Q: What does GGA-PBEsol give for the sodium silver sulfide Na3AgS2 (space group Ibam) ((001) in-plane biaxial strain of +1%, no out-of-plane cell relaxation)?
A: The hole mass (harmonic mean over directions) is 1.259 m_e, the energy relative to the unstrained cell is 0.721 meV/atom and the mean in-plane stress, positive in tension is 0.725 GPa.

Q: What does GGA-PBE give for niobium nitride (space group I4_1md) ((100) in-plane biaxial strain of +2%, no out-of-plane cell relaxation)?
A: The energy relative to the unstrained cell is 19.96 meV/atom and the mean in-plane stress, positive in tension is 14.25 GPa.

Q: What does revTPSS give for the hafnium tin oxide HfSn3O6 (space group P4/mmm) (at 2 GPa)?
A: The computed band gap is 1.76 eV.

Task: estimate the GGA-PBE result for zinc-blende magnesium telluride.
Answer: density 3.654 g/cm³, mean distance to the nearest neighbour 2.820 Å, lattice constant a 6.512 Å and mean distance from the Mg site to its 4 nearest neighbours 2.820 Å
Experiment gives MgTe (F-43m) a = 6.42 Å (zincblende). Experiment gives MgTe (wurtzite, P63mc) a density of 3.86 g/cm³ (calculated (X-ray) density).